Calculated properties

crystal, space group, case, theory, remark, result
α-cristobalite SiO2(101) with 4.9 Q3 silanols (single Si-OH) per nm², -, "reaction O-WF5* + AlMe3 → O-WMeF4* + AlMe2F (ligand swap with a co-reactant; following O-H* + WF6 → O-WF5* + HF; the grafted W is bonded to one O of the surface), 1.63 nm² cell", HSE06-D3(BJ)//r2SCAN+rVV10, not checked against measurements, "adsorption energy before reaction (negative if bound) -1.08 eV; reaction energy (from the separated reactants to the separated products) -0.42 eV; reaction energy (from the separated reactants to the adsorbed products, before desorption) -0.59 eV; desorption energy of the gaseous product 0.17 eV"
"OH- and H-passivated Si(100)-2×1 with one of each per dimer, lined up on opposite sides of the dimer row", -, "reaction O-H* + Zr(NMe2)4 → O-Zr(NMe2)3* + HNMe2 (first ligand exchange), 1.18 nm² cell", r2SCAN+rVV10, "its k-points omit Γ, so the gap may be too wide", "highest occupied level of the slab (before the step, relative to vacuum) -4.94 eV; lowest unoccupied level of the slab (before the step, relative to vacuum) -3.39 eV"
"hydroxylated monoclinic ZrO2(-111), with 4.5 bridging OH per nm²", -, "O atom (bonded to H and O, and to Zr of the surface; donating an H bond to O) of intact adsorbed H2O2, coverage 0.75 per nm²", r2SCAN ΔSCF on r2SCAN+rVV10 geometries, "not checked against measurements; at best metastable, as a reacted form is lower; a bond of the surface opens", initial-state part of the O 1s shift (relative to O bonded to H and O in gaseous H2O2) -0.31 eV
"AbC AbC-stacked HfSSe/ZrS2 heterobilayer with HfSSe on top, ordered Se-Hf-S from the bottom", -, "sites lettered from the bottom, anions in capitals, strained to a common lattice", LDA, not checked against measurements, calculated band gap 0.32 eV
amorphous phase of In-Ga-Zn-O with 2:3:1 cation stoichiometry, -, "O atom (neighbours Ga at 1.83 Å (which has 4 O), Ga at 1.94 Å (5 O), Zn at 2.25 Å (5 O), In at 2.38 Å (6 O); 2.39 Å from the defect) at an O vacancy (charge +2; the missing O was bonded to 2 Ga and 1 Zn; nearest metals Zn at 1.6 Å, Ga at 2.4 Å, Ga at 2.7 Å, Zn at 3.5 Å and Ga at 3.5 Å)", LAK with a full core hole on r2SCAN geometries, such values missed their lab check; a learned potential made the glass, shift of the onset of the O K-edge absorption (relative to the same atom without the defect) 0.08 eV; shift of the centroid of the O K-edge absorption (relative to the same atom without the defect) -0.36 eV
adsorbate-free AlN(10-10), -, "reaction Zn(C2H5)2(g) → ZnC2H5* + C2H5* (dissociative adsorption; ZnC2H5 goes to the N atom and C2H5 to the Al atom) at two bonded surface atoms (bare Al and bare N), 1.23 nm² cell", rev-vdW-DF2//r2SCAN+rVV10, not checked against measurements, reaction energy (from the separated reactants to the product) -2.48 eV
an O vacancy near the interface of amorphous La2O3 on amorphous SiO2, -, "5.9 Å into the amorphous SiO2 from interface 1, total charge +1, reaction: Si-H-Si → Si-Si + H on a nearby anion", HSE, one path at one site in one model; the products have a lower arrangement; not checked against measurements, reverse barrier 1.25 eV; reaction energy (final less initial state) 1.07 eV
Ge, No. 227, "ordered alloy with O substituting for 1 of 16 Ge atoms, neutral Ge15O cell of symmetry Imm2, in tension along [111], other stresses relaxed", GGA-PBEsol, "the cell distorts with no load, and only one orientation of that was followed", true tensile stress (at 15% tensile strain) 10.1 GPa; true tensile stress (at 15.6% tensile strain) 10.3 GPa; true tensile stress (at 15.9% tensile strain) 10.2 GPa; true tensile stress (at 16.2% tensile strain) 10.3 GPa; true tensile stress (at 17.5% tensile strain) 10.4 GPa
gaseous Cr(CO)4(PF3), -, name: tetracarbonyl(trifluorophosphine)chromium, ωB97X-D3(BJ), -, shortest Cr-C distance (center to ligand) 1.842 Å; longest Cr-C distance (center to ligand) 1.910 Å; Cr-P distance 2.195 Å; smallest C-Cr-C angle 89 degrees; largest C-Cr-C angle 178 degrees; smallest C-Cr-P angle 88 degrees
Co substituting for Sc at the Σ5 (310)[001] symmetric tilt grain boundary in L12 Al3Sc, -, 0.95 solute atoms per nm², LAK + Landauer transport, the same calculation in r2SCAN missed its lab check on pure metals' clean boundaries; may not be converged, specific resistance added to the clean boundary's 0.32 fΩ m²; specific resistance 2.13 fΩ m²; mean electron reflection probability 55.2 %; Landauer conductance per area 0.2590 ×10¹⁵ S/m²
amorphous In-Ga-Zn oxide (In:Ga:Zn = 1:3:6), -, "O atom (bonded to 2 In and 2 Zn; 2.72 Å from the defect) (the lower in coupling of 2 such) at an O vacancy holding two H (charge 0; as two H on metals; the missing O was bonded to 3 In and 1 Zn; nearest metals Zn at 2.3 Å, In at 2.3 Å, In at 2.4 Å, In at 2.5 Å and In at 3.0 Å)", HSE06 on r2SCAN geometries, such values missed their lab check; a learned potential made the glass, quadrupole coupling C_Q of ¹⁷O -1.95 MHz
clean monoclinic HfO2(-111) slab, -, "N atom (in C2H6N; bonded to 2 C, and to Hf of the surface; N-C 1.47 Å, N-surface Hf 2.14 Å) of the adsorbed product of the step Hf(NMe2)3* → Hf(NMe2)2* + NMe2* (earlier: Hf(NMe2)4 dissociates at its bond to NMe2), coverage 0.76 per nm²", r2SCAN+rVV10, the product may have lower forms, height above the adsorbate-free surface's top heavy atom 0.5 Å
the reaction Hf(NH)Br2* + H* → Hf(NH)Br* + HBr* on Hf/N-terminated HfN(100), -, -, harmonic transition-state theory on r2SCAN+rVV10//rev-vdW-DF2, "the same calculation in rev-vdW-DF2 missed its lab check on barriers; freeing the products takes more than this barrier; the path's real top is probably higher; only an estimate, as no saddle converged; a reactant or product has no intact minimum", "log10 of the forward rate constant in s⁻¹ (200 °C, per site at unit coverages) -17.7; log10 of the forward rate constant in s⁻¹ (300 °C, per site at unit coverages) -12.2; log10 of the forward rate constant in s⁻¹ (400 °C, per site at unit coverages) -8.3"
formation of SiH3SiHSiH3* and H* from Si3H8* on the Co/Si-terminated CoSi(100) slab with PF3 preadsorbed at a surface density of 4.3 nm⁻², -, 1.17 nm² cell, optB88-vdW//rev-vdW-DF2, not checked against measurements; an adsorbate has partly split, reaction energy (each species adsorbed separately) 0.39 eV
bare Ta(110) surface, -, "band of the bend of CH bonded to two C and two Ta (mixed with the skeletal bend at CH bonded to two C and two Ta; the 8th highest in wavenumber of 9 such; one mode per cell) at the reacting site after the step RuCp2 → Ru(C5H5)* + C5H5*, 1.2 nm² cell", rev-vdW-DF2, such values missed their lab check in r2SCAN+rVV10; the product may have lower forms, harmonic wavenumber 745 cm-1
zinc-blende InP, -, "Fe on the In site, charge -1, spin 2, about D2d symmetry, nucleus: In with 4 P at 2.54 to 2.57 Å, 4.12 Å from the atom with the most spin, mean of 4 alike", r2SCAN on HSE06 geometries, the isotropic part lacks core polarization; in a test radical the isotropic part was over 25% off the all-electron value, isotropic ¹¹⁵In hyperfine coupling a 29.6 MHz; axial ¹¹⁵In hyperfine coupling b (A∥ = a + 2b) 1.65 MHz